{"formula": "tetragonal Mn4H5", "sg": "P-42m, no. 111", "case": "constrained to the Ti4H5 lattice", "xc": "TPSS", "average DOS within approximately ±0.2 eV of the Fermi level [states/eV per atom]": 0.364, "spin polarisation of the electronic states near the Fermi level [%]": -38.87, "maximum atom-resolved spin moment [μ_B]": 3.445}